Simulation summary

DFT-r2SCAN predicts that stannite Cu2HgGeS4 [I-42m] has a lattice constant a of 5.511 Å and a c of 10.48 Å. When it is measured, a = 5.49, c = 10.55 Å (stannite, 300 K).
DFT-PBE gives Br_Se (site 4 of 5) in Cd6SSe5 [Cm] (1 in 15) a lattice constant a of 16.21 Å, a unit-cell parameter b of 4.377 Å, a c of 10.44 Å, a mean distance between the dopant and its 4 nearest neighbours of 2.953 Å and a relative variation of the volume per atom of 1.861 %.
PBE+D3(BJ) gives Sn_Ga (next to 1 Ga and 3 S) in InGa3Se3S [P3m1] (1 in 12) a lattice constant a of 3.826 Å, a c of 15.89 Å, a mean distance between the dopant and its 4 nearest neighbours of 2.583 Å and a relative variation of the volume per atom of 1.492 %.
DFT (LDA) gives Ni6AlSi [P4/mmm] a lattice constant a of 3.459 Å, a c of 6.900 Å, a ρ_calc of 8.190 g/cm^3, an average nearest-neighbor distance of 2.418 Å and an Al–neighbour distance averaged over the 12 closest atoms of 2.467 Å.
DFT-PBEsol gives pyrite-type PdSe2 a lattice constant a of 6.153 Å.
DFT-PBEsol predicts that N_O (site 1 of 3) in Ta2O5 [Cmmm] (20% N) has a lattice constant a of 3.855 Å, a unit-cell parameter b of 13.07 Å, a c of 3.900 Å, a mean distance between the dopant and its 2 nearest neighbours of 1.975 Å and a relative variation of the volume per atom of 1.590 %.
DFT-PBE predicts that Ta substituting for Ti in TiCuAl4 [P4/nmm] (1 in 4) has a lattice constant a of 4.017 Å, a c of 13.57 Å, a mean distance between the dopant and its 8 nearest neighbours of 2.750 Å and a relative variation of the volume per atom of -0.030 %.
DFT-PBEsol gives InGaMgO4 [R3m] a lattice constant a of 3.345 Å, a c of 25.30 Å, a ρ_calc of 5.542 g/cm^3, an average nearest-neighbor distance of 1.988 Å and a Mg–neighbour distance averaged over the 4 closest atoms of 1.984 Å.
DFT (LDA) gives Ga4AlAs5 [Cm] a lattice constant a of 13.21 Å, a unit-cell parameter b of 3.986 Å, a c of 9.755 Å, a ρ_calc of 5.057 g/cm^3, an average nearest-neighbor distance of 2.438 Å and a lattice parameter β (conventional cell) of 119.5 degrees.
DFT-PBEsol gives Br_Se in Se [P3_121] (1 in 27) a lattice constant a of 4.100 Å, a c of 5.099 Å, a mean distance between the dopant and its 2 nearest neighbours of 2.832 Å and a relative variation of the volume per atom of 1.982 %.
DFT-PBEsol gives WP [I41md] a lattice constant a of 3.210 Å, a c of 11.11 Å, a ρ_calc of 12.47 g/cm^3, an average nearest-neighbor distance of 2.447 Å and a minimum atomic pair distance r_min of 2.447 Å. In experiments on WP (MnP-type, Pnma), the density is 12.3 g/cm³.
DFT-PBEsol predicts that B_C in a sheet of C (1 in 32) has a lattice constant a of 2.472 Å, a z_max − z_min of the atomic positions of 0.000 Å, a mean distance between the dopant and its 3 nearest neighbours of 1.491 Å and a per-atom area change ΔA/A0 of 1.063 %.
DFT-PBE gives N_C (site 1 of 8) in MoSi7C8 [R3m] (12.5% N) a lattice constant a of 3.085 Å, a c of 62.26 Å, a mean distance between the dopant and its 4 nearest neighbours of 1.909 Å and a relative variation of the volume per atom of -1.018 %.
DFT-PBEsol gives a (311) film of Pd (about 10 Å thick) a lattice constant a of 2.739 Å, a unit-cell parameter b of 9.084 Å, an average nearest-neighbor distance of 2.687 Å and a z_max − z_min of the atomic positions of 9.181 Å.
DFT-PBE gives NiFe [C2/m] a lattice constant a of 8.333 Å, a unit-cell parameter b of 2.523 Å, a c of 4.389 Å, a ρ_calc of 8.375 g/cm^3, an average nearest-neighbor distance of 2.461 Å and a lattice parameter β (conventional cell) of 100.1 degrees. As measured, NiFe (tetrataenite, P4/mmm) has a density of 8.28 g/cm³.
DFT-r2SCAN gives La_Y in rock-salt YP (1 in 16) a lattice constant a of 5.709 Å, a mean distance between the dopant and its 6 nearest neighbours of 2.915 Å and a relative variation of the volume per atom of 1.399 %.
DFT-r2SCAN gives ordered CdSe0.75Te0.25 [P3m1] a lattice constant a of 4.417 Å and a c of 14.42 Å.
rev-vdW-DF2 gives Nb substituting for Mo (next to 6 Te) in Mo2STe3 [P-3m1] (1 in 12) a lattice constant a of 3.443 Å, a c of 27.32 Å, a mean distance between the dopant and its 6 nearest neighbours of 2.763 Å and a relative variation of the volume per atom of 0.225 %.
PBE+D3(BJ) predicts that Zn_Al (site 4 of 4) in Al4TeSe2S [P3m1] (under +0.75% of biaxial strain in the (0001) plane (on the ordered crystal's own axes), 1 in 16) has a lattice constant a of 3.799 Å, a c of 15.86 Å, a mean distance between the dopant and its 4 nearest neighbours of 2.482 Å and a relative variation of the volume per atom of -2.265 %.
DFT-PBEsol predicts that ordered InAs0.5Sb0.5 [P3m1] has a lattice constant a of 4.435 Å, a c of 7.302 Å, a ρ_calc of 5.690 g/cm^3, an average nearest-neighbor distance of 2.681 Å and a minimum atomic pair distance r_min of 2.638 Å.
DFT-PBE gives Sb_Mg in ordered Mg0.5Zn0.5O [P3m1] (under -1% of biaxial strain in the (0001) plane, 11.1% Sb) a lattice constant a of 3.267 Å, a c of 5.400 Å, a mean distance between the dopant and its 4 nearest neighbours of 2.186 Å and a relative variation of the volume per atom of 2.673 %.
DFT-PBEsol predicts that CuPt-type In0.5Ga0.5As has a lattice constant a of 4.155 Å and a c of 20.43 Å.
DFT-PBE gives Mo [Im-3m] a lattice constant a of 3.161 Å. Experimentally, it has a = 3.14 Å (bcc, 293 K).
DFT-PBEsol gives Al_Si (site 2 of 2) in ordered Sn0.2Si0.3Ge0.5 [I-4m2] (1 in 9) a lattice constant a of 4.071 Å, a c of 29.19 Å, a mean distance between the dopant and its 4 nearest neighbours of 2.485 Å and a relative variation of the volume per atom of 0.684 %.
DFT-r2SCAN gives Se_S in Li3NbS4 [P-43m] (1 in 16) a lattice constant a of 6.058 Å and a mean distance between the dopant and its 4 nearest neighbours of 2.588 Å.
DFT-PBEsol predicts that Sc substituting for Ti (next to 10 Pd and 4 Ti) in Ti3Pd5 [P4/mmm] (1 in 12) has a lattice constant a of 3.266 Å, a c of 11.39 Å, a mean distance between the dopant and its 14 nearest neighbours of 2.921 Å and a relative variation of the volume per atom of 0.836 %.
DFT-PBE predicts that GdRuPdSi2 [I-4m2] has a lattice constant a of 4.089 Å, a c of 10.14 Å, a ρ_calc of 8.244 g/cm^3, an average nearest-neighbor distance of 2.569 Å and a minimum atomic pair distance r_min of 2.426 Å.
r2SCAN+D3(BJ) predicts that Bi_Te in WHfSe2Te2 [P-6m2] (1 in 8) (remark: doubtful: the cell's symmetry or starting geometry may have kept it from a lower structure) has a lattice constant a of 3.402 Å, a c of 14.38 Å, a mean distance between the dopant and its 3 nearest neighbours of 3.090 Å and a relative variation of the volume per atom of -3.038 %.
DFT-PBE gives Ge2SiN4 [P2_1/m] a lattice constant a of 7.944 Å, a unit-cell parameter b of 3.047 Å and a c of 7.975 Å.
DFT (LDA) predicts that Sb_Bi in IrInBi [F-43m] (1 in 8) has a lattice constant a of 6.433 Å, a mean distance between the dopant and its 4 nearest neighbours of 2.704 Å and a relative variation of the volume per atom of -0.735 %.
DFT-PBEsol predicts that MgZn3O4 [P3m1] has a lattice constant a of 3.250 Å and a c of 20.75 Å.
DFT-PBE gives C_N in a sheet of Y2BNBr2 (1 in 4) a lattice constant a of 3.831 Å, a unit-cell parameter b of 7.031 Å, a z_max − z_min of the atomic positions of 6.793 Å, a mean separation between the doped site and its nearest neighbour (NN) of 1.426 Å and a per-atom area change ΔA/A0 of -1.190 %.